* an S vacancy with added Cl near the interface of amorphous SiO2 on monolayer MoS2, 1.5 Å into the monolayer MoS2 from interface 1: r2SCAN+rVV10 (remark: one site in one model; not checked against measurements) passivation reaction energy (negative = exothermic) with Cl2 molecules as the reservoir, E_F at mid-gap of monolayer MoS2 -2.37 eV, passivation reaction energy (negative if exothermic) from HCl, releasing 1/2 H2 (Fermi level at mid-gap of monolayer MoS2) -1.41 eV
* complex of chlorine with a Ge dangling bond (back-bonded to 2 Ge + 1 O) in the near-interface region of GeO2 on Ge(001), located in Ge, interface 1 at a distance of 0.8 Å: hybrid DFT (HSE06) (remark: one site in one model; the site was built around H, so may be tight; a lower structure may be missing; not checked against measurements) passivation reaction energy ΔE_r (products minus reactants, Cl2 molecules as the atom reservoir, E_F at mid-gap of Ge) -1.25 eV, ΔE_rxn for passivation (HCl in, 1/2 H2 out, E_F at Ge midgap, neg. = exothermic) -0.27 eV
* dangling bond on a Si atom bonded to three N, with Cl added, near the interface of Si3N4 on the polar orientations of Al0.25Ga0.75N, a-Si3N4/Al0.25Ga0.75N(000-1) N-face, interface 2, 1.0 Å into the a-Si3N4: hybrid DFT (HSE06) (remark: one site in one model; the site was built around H, so may be tight; a lower structure may be missing; not checked against measurements) energy change upon passivation, with atoms supplied by or released as Cl2 molecules and the Fermi energy at the center of the Al0.25Ga0.75N bandgap (negative when exothermic) -1.05 eV, ΔE_r of passivation by HCl releasing 1/2 H2 (ΔE_r < 0 exothermic), E_F = midgap of Al0.25Ga0.75N -0.07 eV
* Si dangling bond (backed by two Si and one Ge) with added Cl near the interface of SiO2 on Si0.5Ge0.5(001) strained to Si, 0.8 Å from interface 2 on the Si0.5Ge0.5 side: HISS (remark: one site in one model; the site was built around H, so may be tight; a lower structure may be missing; not checked against measurements) energy change upon passivation, with atoms supplied by or released as Cl2 molecules and the Fermi energy at the center of the Si0.5Ge0.5 bandgap (negative when exothermic) -2.15 eV, ΔE_r of passivation by HCl releasing 1/2 H2 (ΔE_r < 0 exothermic), E_F = midgap of Si0.5Ge0.5 -1.13 eV
* a Ga dangling bond (backed by three As) with added Cl near the interface of HfO2 on GaAs(110), 0.9 Å into the GaAs from interface 2, the lower (110) face of GaAs against HfO2: DFT (r2SCAN) (remark: one site in one model; the site was built around H, so may be tight; a lower structure may be missing; the passivant also bonds to other atoms; not checked against measurements) energy change upon passivation, with atoms supplied by or released as Cl2 molecules and the Fermi energy at the center of the GaAs bandgap (negative when exothermic) -2.10 eV, ΔE_r of passivation by HCl releasing 1/2 H2 (ΔE_r < 0 exothermic), E_F = midgap of GaAs -1.13 eV
* an O vacancy with added 2 Cl near the interface of amorphous SiO2 on amorphous InGaZnO4, 1.3 Å into the amorphous InGaZnO4 from interface 1: DFT (r2SCAN) (remark: one site in one model; a lower structure may be missing; its depth differs with its charge; not checked against measurements) passivation reaction energy referenced to Cl2 molecules, with the Fermi level at mid-gap of amorphous InGaZnO4 (negative = exothermic) 0.04 eV, ΔE for passivation by 2 HCl with H2 released, negative if exothermic, E_F at mid-gap of a-InGaZnO4 1.98 eV